We ran HSE06 on r²SCAN geometries (VASP) on substitutional C on the Al site at the (111) intrinsic stacking fault in AlP (space group F-43m, cubic) (charge state +1) (remark: not checked against measurements; uncertain by about 0.005 eV from the potential step across the fault) and found that its dopant segregation energy at the site closest to the fault plane, taken from the side of the polar fault with the lower dopant energy, negative values meaning segregation is favored is 0.041 eV and its minimum segregation energy over sites near the planar fault, for the side of the polar fault on which the defect has the lower energy, negative if bound to the fault is -0.025 eV. We ran rev-vdW-DF2 on the band of the O-H stretch of OH bonded to two Hf (one mode per cell) at the reacting site before the step O-HfCl3* + H2O → O-HfCl2(OH)* + HCl (earlier: HfCl4 binds at O-H and loses Cl as HCl) on hydroxyl-terminated monoclinic HfO2(-111) with 2.3 terminal and 2.3 bridged OH per nm² (1.3 nm² supercell) (remark: not checked against measurements) and found that its infrared band strength per cell for out-of-plane polarisation is 1.1 km/mol. We ran PBEsol on r²SCAN+rVV10 geometries on Ruddlesden-Popper Sr3Hf2O7 ((001) film at +2% biaxial strain, space group Cmc21, the ideal Ruddlesden-Popper cell's axes a ≤ b) (remark: not checked against measurements) and found that its average a-axis dynamical effective charge of strontium is 2.42 e, its average Born effective charge of Sr along the b axis is 2.42 e, its average Born effective charge of Sr along the c axis is 2.59 e, its average a-axis dynamical effective charge of hafnium is 5.59 e, its average Born effective charge of Hf along the b axis is 5.59 e and its average Born effective charge of Hf along the c axis is 5.30 e. We ran r²SCAN+rVV10 on the reaction BH3 → BH2* + H* (dissociative adsorption) on clean tungsten (110) surface (surface cell area 1.13 nm²) and found that its Bader atomic charge Q(B) of the reacting atom in the transition-state structure is 0.60 e and its Bader atomic charge Q(H) of the reacting atom in the transition-state structure is -0.40 e. When the reaction Si-N + H2S → Si-SH + H-N of one molecule with one Si-N bond in hydrogenated a-SiCN containing 39 atom % H (Si36N22C28H54 supercell) (for one typical 1.73 Å bond joining the target Si (neighbors: 2 N, 2 C) to the leaving N (neighbors: 1 H, 2 Si, angles to this bond 121° and 123°)) is calculated with transition-state theory on r²SCAN+rVV10 (remark: not checked against measurements; the glass is a bond-switching model; the attacked bond doesn't fully break; no tunnelling or back reaction), the log₁₀ A (pre-exponential factor A in s⁻¹, with zero-point correction, 900 °C) is 12.3. When the aqueous half-reaction [Au(C2O4)(OH)(H2O)] + 2 e⁻ ⇌ [Au(C2O4)(OH)]²⁻ + H2O (ligand, in any protonation state: oxalate) is calculated with PBE0-D3(BJ)/SMD//B3LYP-D4 with no outer waters and a literature proton hydration energy (remark: the same calculation in ωB97M-V/SMD missed its lab check; the method's mean absolute error on like measurements is 0.38 V), the standard potential E° vs. SHE is 0.93 V. When Na diffusion by exchange with a vacancy in NiSi (space group Pnma, orthorhombic) (Si-substitutional, in a pair with V_Si, axes chosen so that c > a > b) is calculated with optB86b-vdW on r²SCAN geometries (remark: the same calculation in r2SCAN missed its lab check), the activation energy of diffusion at a fixed vacancy concentration is 1.43 eV. We ran r²SCAN-D4//rev-vdW-DF2 on solid Ti(C5Me5)(C6H13N2)(Me)2 (C6H13N2 has SMILES CCN=C(C)[N-]CC) (molecular crystal, space group P212121, 4 formula units per primitive cell, hypothetical packing copied from the Hf analogue) (remark: the same calculation in rev-vdW-DF2 missed its lab check on differences between like compounds) and found that its sublimation energy at 0 K without ZPE is 102.5 kJ/mol, its estimated sublimation enthalpy ΔH_sub at 298 K (static ΔE_sub − 2RT) is 97.6 kJ/mol and its change in D4 dispersion energy on sublimation (static, gas minus crystal) is 69.9 kJ/mol. When the gas-phase ion-pair dissociation e⁻ + IrHCl2 → IrCl2⁺ + H⁻ + e⁻ is calculated with PBE0-D3(BJ)//ωB97X-D3(BJ) (remark: not checked against measurements), the thermochemical onset at 0 K is 11.88 eV. We ran ωB97X-D3(BJ) on the gas-phase reaction Hf(N(CH3)2)3Cp + C6H5OH → Hf(OC6H5)(N(CH3)2)3 + CpH (second reactant: a molecular model of a phenolic hydroxyl; surface modeled: an oxidised carbon mask, or a resist) and found that its reaction entropy change ΔS at 298 K and a pressure of 1 bar is 15.5 J/(mol K) and its change in zero-point energy on reaction is -6.4 kJ/mol. We ran ωB97M-V//ωB97X-D3(BJ) on gaseous CH3CCHC(CH2)CH3 (remark: not checked against measurements) and found that its adiabatic EA is 1.05 eV. When the gas-phase reaction SiCl4 + H2O → SiCl3(OH) + HCl is calculated with transition-state theory on ωB97M(2)//PBE0-D3(BJ) (remark: not checked against measurements; the barrier from the reactants' complex may be much higher), the log10(k′/s⁻¹), with k′ the pseudo-first-order rate constant at 100 Pa co-reactant and 200 °C is -7.4, the log10(k′/s⁻¹), with k′ the pseudo-first-order rate constant at 100 Pa co-reactant and 300 °C is -5.6 and the log10(k′/s⁻¹), with k′ the pseudo-first-order rate constant at 100 Pa co-reactant and 400 °C is -4.2. We ran LAK on r²SCAN geometries on an O atom (neighbours Zn at 1.91 Å (which has 3 O), Zn at 1.92 Å (5 O), Zn at 1.96 Å (5 O), Zn at 2.36 Å (4 O); 2.6 Å from the defect) at interstitial H (charge 0; as H on metal; nearest metals Zn at 1.7 Å, Zn at 1.8 Å, Zn at 2.1 Å, Zn at 3.5 Å and Ga at 3.5 Å) in amorphous In-Ga-Zn oxide (In:Ga:Zn = 2:1:3) (remark: a learned potential made the glass; the structure isn't a minimum in HSE06; this form is never the stable one in HSE06) and found that its Ns↑ − Ns↓ in the atom's PAW sphere is 0.003 electrons and its p component of the local spin magnetization in the PAW sphere is 0.108 electrons. We ran r2SCAN on MgNiGe (space group Pnma) (remark: not checked against measurements) and found that its squared Drude plasma frequency (ħω_p)² along a is 12.5 eV², its ħ²ω_p² (Drude, E ∥ b) is 31.1 eV² and its c-axis Drude plasma energy squared is 20.3 eV². We ran r²SCAN+rVV10 on a substrate-free Hf0.5Zr0.5O2 film with a thickness of 12 cation layers, cut parallel to the (001) plane of the polar Pca21 crystal (P ∥ c, alternating Hf/Zr planes, 1 × (OH⁻ on the P+ face, H⁺ on the P− face) adsorbed per 26 Å²) (remark: not checked against measurements) and found that its mean metal–ligand bond distance ⟨d⟩ in metal layer 1 numbered from the positive polar face is 2.086 Å, its mean metal–ligand bond distance ⟨d⟩ in metal layer 2 numbered from the positive polar face is 2.143 Å, its mean metal–ligand bond distance ⟨d⟩ in metal layer 3 numbered from the positive polar face is 2.141 Å, its mean metal–ligand bond distance ⟨d⟩ in metal layer 4 numbered from the positive polar face is 2.140 Å, its mean metal–ligand bond distance ⟨d⟩ in metal layer 5 numbered from the positive polar face is 2.140 Å and its mean metal–ligand bond distance ⟨d⟩ in metal layer 6 numbered from the positive polar face is 2.140 Å. When an H atom (no metal; nearest O at 2.38 and 2.60 Å) with the most spin in its sphere at interstitial H (charge 0; as unbonded H; nearest metals Ga at 2.6 Å, Ga at 2.9 Å, Ga at 2.9 Å, Ga at 2.9 Å and Ga at 3.0 Å) in a-Ga2O3 is calculated with r2SCAN (remark: a learned potential made the glass; the structure isn't a minimum in HSE06; this form is never the stable one in HSE06), the Ns↑ − Ns↓ in the atom's PAW sphere is 0.360 electrons.